Relaxed structures from a DFT study of Ni at the Σ9 (114)[1-10] symmetric tilt grain boundary in fcc Rh

They can include metastable forms and reference structures, such as a clean host or a free molecule. Learned potentials proposed many of the starting structures, and made any amorphous part.

A slab (NiRh215, net moment 8.4 μB), relaxed in r2SCAN with the first 32 atoms held:
216
Lattice="10.7498 0 0 5.3749 11.4019 0 0 0 37.09" pbc="T T F"
Rh 3.36 7.096 17.914
Rh 6.048 7.096 17.914
Rh 8.735 7.096 17.914
Rh 11.423 7.096 17.914
Rh 2.017 0.627 18.522
Rh 4.704 0.627 18.522
Rh 7.391 0.627 18.522
Rh 10.079 0.627 18.522
Rh 4.704 5.004 19.015
Rh 7.391 5.004 19.015
Rh 10.079 5.004 19.015
Rh 12.767 5.004 19.015
Rh 4.704 8.548 19.587
Rh 7.391 8.548 19.587
Rh 10.079 8.548 19.587
Rh 12.767 8.548 19.587
Rh 3.36 2.859 19.709
Rh 6.048 2.859 19.709
Rh 8.735 2.859 19.709
Rh 11.423 2.859 19.709
Rh 6.048 10.693 20.263
Rh 8.735 10.693 20.263
Rh 11.423 10.693 20.263
Rh 14.11 10.693 20.263
Rh 3.36 6.315 20.772
Rh 6.048 6.315 20.772
Rh 8.735 6.315 20.772
Rh 11.423 6.315 20.772
Rh 2.017 1.376 21.355
Rh 4.704 1.376 21.355
Rh 7.391 1.376 21.355
Rh 10.079 1.376 21.355
Rh 3.361 5.947 6.499
Rh 6.048 5.947 6.499
Rh 8.736 5.947 6.499
Rh 11.423 5.947 6.499
Rh 3.361 3.238 7.383
Rh 6.048 3.238 7.383
Rh 8.736 3.238 7.383
Rh 11.423 3.238 7.383
Rh 4.704 7.884 7.696
Rh 7.391 7.885 7.696
Rh 10.079 7.885 7.696
Rh 12.766 7.884 7.696
Rh 2.018 0.884 7.955
Rh 4.705 0.884 7.955
Rh 7.393 0.884 7.955
Rh 10.08 0.884 7.955
Rh 4.705 5.325 8.581
Rh 7.392 5.325 8.581
Rh 10.08 5.325 8.581
Rh 12.767 5.325 8.581
Rh 6.048 9.922 8.885
Rh 8.736 9.922 8.886
Rh 11.423 9.922 8.886
Rh 14.111 9.922 8.886
Rh 2.017 2.854 9.573
Rh 4.705 2.854 9.573
Rh 7.392 2.854 9.573
Rh 10.079 2.854 9.573
Rh 6.049 7.318 9.898
Rh 8.736 7.318 9.898
Rh 11.424 7.318 9.898
Rh 14.111 7.318 9.898
Rh 2.017 0.31 10.415
Rh 4.704 0.31 10.415
Rh 7.392 0.31 10.415
Rh 10.079 0.31 10.415
Rh 3.361 4.776 10.81
Rh 6.048 4.776 10.81
Rh 8.736 4.776 10.81
Rh 11.423 4.776 10.81
Rh 4.705 9.211 11.216
Rh 7.393 9.212 11.216
Rh 10.08 9.212 11.216
Rh 12.767 9.211 11.216
Rh 3.361 2.223 11.752
Rh 6.048 2.223 11.752
Rh 8.736 2.223 11.752
Rh 11.423 2.223 11.752
Rh 4.705 6.691 12.119
Rh 7.392 6.691 12.119
Rh 10.079 6.691 12.119
Rh 12.767 6.691 12.119
Rh 6.048 11.08 12.632
Rh 8.736 11.081 12.632
Rh 11.423 11.08 12.632
Rh 14.11 11.08 12.632
Rh 2.017 4.149 13.04
Rh 4.705 4.149 13.04
Rh 7.392 4.149 13.04
Rh 10.079 4.149 13.04
Rh 6.048 8.592 13.503
Rh 8.736 8.592 13.503
Rh 11.423 8.592 13.503
Rh 14.111 8.592 13.503
Rh 2.017 1.558 13.975
Rh 4.704 1.558 13.975
Rh 7.392 1.558 13.975
Rh 10.079 1.558 13.975
Rh 3.36 6.081 14.351
Rh 6.048 6.081 14.351
Rh 8.735 6.081 14.351
Rh 11.422 6.081 14.351
Rh 7.393 10.46 14.944
Rh 10.08 10.46 14.944
Rh 12.767 10.46 14.944
Rh 15.455 10.46 14.944
Rh 3.361 3.476 15.217
Rh 6.048 3.476 15.217
Rh 8.735 3.476 15.217
Rh 11.423 3.476 15.217
Rh 4.704 7.989 15.782
Rh 7.392 7.989 15.782
Rh 10.079 7.989 15.782
Rh 12.766 7.989 15.782
Rh 0.673 0.943 16.233
Rh 3.361 0.943 16.233
Rh 6.048 0.943 16.233
Rh 8.736 0.943 16.234
Rh 4.704 5.369 16.478
Rh 7.391 5.369 16.478
Rh 10.079 5.369 16.478
Rh 12.766 5.369 16.478
Rh 2.017 2.935 17.415
Rh 4.704 2.935 17.415
Rh 7.392 2.934 17.414
Rh 10.079 2.934 17.415
Rh 6.047 9.837 17.381
Rh 8.735 9.837 17.383
Rh 11.422 9.837 17.381
Rh 14.11 9.837 17.383
Rh 2.016 4.138 21.915
Rh 4.702 4.14 21.923
Rh 7.391 4.141 21.924
Rh 10.078 4.138 21.913
Rh 6.048 8.63 21.876
Rh 8.735 8.629 21.876
Rh 11.423 8.63 21.876
Rh 14.11 8.629 21.876
Rh 6.047 11.063 22.81
Rh 8.735 11.061 22.809
Rh 11.422 11.062 22.81
Rh 14.11 11.061 22.809
Rh 10.079 6.648 23.067
Rh 12.766 6.649 23.067
Rh 4.704 6.652 23.066
Rh 7.391 6.652 23.066
Rh 3.361 2.273 23.473
Rh 6.048 2.279 23.476
Rh 8.734 2.273 23.473
Rh 11.422 2.279 23.474
Rh 4.704 9.171 24.078
Rh 7.391 9.171 24.078
Rh 10.079 9.169 24.078
Rh 12.766 9.169 24.078
Rh 3.365 4.75 24.335
Rh 6.048 4.756 24.35
Rh 8.731 4.75 24.335
Rh 11.423 4.753 24.348
Rh 2.018 0.358 24.939
Rh 4.704 0.362 24.937
Rh 7.391 0.362 24.937
Rh 10.078 0.358 24.939
Rh 6.048 7.273 25.344
Rh 8.734 7.27 25.341
Rh 11.422 7.272 25.344
Rh 14.11 7.27 25.341
Rh 2.018 2.875 25.746
Rh 10.077 2.876 25.746
Rh 4.704 2.877 25.751
Rh 7.39 2.877 25.751
Rh 6.048 9.848 26.277
Rh 8.739 9.838 26.277
Rh 11.422 9.842 26.274
Rh 14.106 9.838 26.277
Rh 4.702 5.378 26.625
Rh 7.393 5.377 26.625
Rh 10.082 5.375 26.621
Rh 12.763 5.375 26.621
Rh 3.362 0.962 27.15
Rh 8.733 0.962 27.15
Rh 0.673 0.97 27.151
Rh 6.048 0.959 27.152
Rh 4.7 7.89 27.571
Rh 7.393 7.89 27.571
Rh 10.088 7.871 27.581
Rh 12.755 7.871 27.581
Rh 3.356 3.469 27.98
Rh 6.047 3.471 27.985
Rh 8.739 3.469 27.98
Rh 11.422 3.489 27.968
Rh 7.392 10.468 28.476
Rh 10.082 10.456 28.476
Rh 12.764 10.457 28.476
Rh 15.454 10.467 28.476
Rh 3.347 6.033 28.912
Rh 6.048 6.04 28.927
Rh 8.747 6.032 28.912
Ni 11.422 6.033 28.86
Rh 2.017 1.638 29.424
Rh 4.703 1.632 29.427
Rh 7.393 1.632 29.427
Rh 10.08 1.638 29.424
Rh 6.048 8.575 29.723
Rh 8.738 8.57 29.722
Rh 11.423 8.56 29.728
Rh 14.108 8.57 29.722
Rh 4.694 4.146 30.101
Rh 7.401 4.146 30.101
Rh 10.122 4.192 30.08
Rh 12.723 4.192 30.08
Rh 6.048 11.118 30.589
Rh 8.736 11.116 30.587
Rh 11.423 11.119 30.585
Rh 14.11 11.115 30.587
